{"formula": "Ir2SiTe3", "sg": "P21, No. 4", "case": "(0 0 1) facet, sites: 1", "xc": "the study of adsorption in the RPA (on RPBE's orbitals and r2SCAN+rVV10's structures)", "adsorption energy of H in the RPA [eV]": -0.55}
{"formula": "Al4CrGa2O24SiV4", "sg": "P1, No. 1", "xc": "r2SCAN", "formation energy [eV/atom]": -2.61}
{"formula": "Al18GeMgMo9Zn7", "sg": "P1, No. 1", "case": "(-2 2 1) facet", "xc": "r2SCAN", "surface energy [J/m2]": 1.73}
{"formula": "pirquitasite (AZTS)", "sg": "I-4, No. 82", "case": "(1 0 0) facet", "xc": "r2SCAN", "surface energy [J/m2]": 0.54}
{"formula": "Be2SSe", "sg": "P63mc, No. 186", "xc": "HSE06", "net magnetic moment [μB/atom]": 0.00}
{"formula": "AuBr28C15Hf30SnTe", "sg": "Cm, No. 8", "xc": "r2SCAN", "density [g/cm³]": 7.44, "energy above competing phases [meV/atom]": 49, "cohesive energy [eV/atom]": 5.90, "states at Fermi level [per eV per atom]": 0.15}
{"formula": "As2H7Si2", "sg": "P21/c, No. 14", "xc": "r2SCAN", "shear modulus [GPa]": 3, "Young's modulus [GPa]": 7}
{"formula": "Li3Rh4AgCd4Sn4", "sg": "P-42m", "xc": "r2SCAN+rVV10", "bulk modulus [GPa]": 108}
{"formula": "GeS4Si", "sg": "I-4, No. 82", "case": "interstitial hydrogen atom (H_i)", "xc": "the study of a defect in DD-RSH-CAM (with r2SCAN's lattice and size correction)", "defect's donor level by DD-RSH-CAM, below the conduction-band bottom [eV]": 1.64, "defect's acceptor level by DD-RSH-CAM, above the valence-band top [eV]": 2.93, "defect's deepest level by DD-RSH-CAM, from the nearer band edge [eV]": 1.64, "formation energy of interstitial H⁺ at the valence-band top, from H2 gas, by DD-RSH-CAM [eV]": -0.97}
{"formula": "SiTe2Ti2", "sg": "R-3m, No. 166", "case": "(0001) facet", "xc": "r2SCAN+rVV10", "surface energy [J/m2]": 0.23}
{"formula": "C15 Be2Cu", "case": "(1 1 1) facet", "xc": "r2SCAN", "surface energy [J/m2]": 2.47}
{"formula": "Au4C3Ta5", "sg": "R-3m, No. 166", "case": "(0001) facet", "xc": "RPBE", "remark": "on the first side of (0001), next to Au", "barrier to splitting gaseous H2O in RPBE [eV]": 1.67, "transition-state energy for splitting H2O in RPBE [eV]": 1.67, "energy of H2O's fragments side by side in RPBE [eV]": 1.34}
{"formula": "3C-BaCrO3", "xc": "r2SCAN", "shear modulus [GPa]": 110, "Young's modulus [GPa]": 274}
{"formula": "Be2GeO4", "sg": "I-42d, No. 122", "xc": "HSE06", "theoretical band gap [eV]": 6.02}
{"formula": "CrCoB", "sg": "Pnma", "case": "(101) surface", "xc": "r2SCAN", "work function [eV]": 4.34}
{"formula": "Ag2CuO4V", "sg": "Cc, No. 9", "xc": "r2SCAN", "net magnetic moment [μB/atom]": 0.00}